Computed values

At the rev-vdW-DF2 level, Hf6TaNbC8 (space group C2/m) (-3% biaxial strain in the (001) plane) shows a mean density of states in a window of roughly ±0.4 eV centred on EF of 0.220 states/eV per atom.

At the GW (G₀W₀@PBE) level, ordered Ga0.5Al0.5As0.5Sb0.5 (space group P3m1, #156) shows a computed direct band gap of 0.776 eV.

According to PET-OMat-S (machine-learned potential), GdTaP2Cl2 (space group R-3m, #166) has a bulk modulus B0 of 66 GPa.

According to PET-OMat-S (machine-learned potential), Ge2Si (space group Fm-3m, #225) (at the lattice parameters of Ni2Si) (remark: without LO-TO splitting) has a top zone-centre optical mode of 461 1/cm.